Calculated properties

WO2I2 (space group I4/m)
functional: r²SCAN+D4
magnetic moment per atom: 0.00 μB per atom